Compound & Case & Method & Remark & Ionization energy [eV] \\
\hline
WSSe & sheet & DFT (PBE) & doubtful & 5.80 \\
As2S3 & sheet & vdW-DF2 & - & 5.82 \\
Tl$_{2}$O & sheet & DFT (PBEsol) & - & 4.86 \\
Ge2TeSe & sheet, -1% uniaxial strain along a shortest lattice vector & rSCAN & doubtful & 4.46 \\